Simulation summary

- GeNF in P-3m1: vdW-DF-cx E_f -1.02 eV atom⁻¹
- rhombohedral CrCl₃ in R3̄: r²SCAN+U+rVV10 E_f -1.43 eV atom⁻¹ [experiment: CrCl3 (hexagonal): formation enthalpy = -563.2 kJ/mol (298 K)]
- Ge₃As₂P in C2/m: r²SCAN+rVV10 E_f -0.04 eV atom⁻¹
- V₂YCs₅O₈Te in P6₃/mmc: DFT (r2SCAN) E_f -2.44 eV atom⁻¹
- InKB₂N₂ in P31m: DFT (r2SCAN) E_f -0.92 eV atom⁻¹
- SbTeO₃Cl in Pnma: r²SCAN+D4 E_f -1.25 eV atom⁻¹
- Ti12Pt2C6N5 in R-3m: DFT (r2SCAN) E_f -1.37 eV atom⁻¹
- LiSnAsTe in I212121: r²SCAN+rVV10 E_f -0.41 eV atom⁻¹